Calculated properties

When gaseous Zn(allyl)⁻ (singlet, anion of: (allyl)zinc) is calculated with ωB97X-D3(BJ), the ZPVE is 1.826 eV.
When gaseous ScOF (name: fluorooxoscandium) is calculated with ωB97X-D3(BJ), the ZPVE is 0.112 eV.
When gaseous Ru(NH2)3⁻ (singlet, anion of: triamidoruthenium) is calculated with ωB97X-D3(BJ), the ZPVE is 2.049 eV.
We ran ωB97X-D3(BJ) on gaseous CCl2I2 (name: dichlorodiiodomethane) and found that its ZPVE is 0.223 eV, its ω<sub>min</sub> (harmonic) is 114 cm⁻¹ and its maximum harmonic vibrational wavenumber is 806 cm⁻¹.